rhombohedral ordered Ba<sub>4</sub>Hf<sub>0.5</sub>Zr<sub>0.5</sub>O<sub>6</sub> [R-3]
functional: DFT (PBE)
remark: doubtful: it includes the strain energy of another functional's geometry
energy of mixing from Ba4HfO6 and Ba4ZrO6 in the R-3c structure: 0.012 meV/atom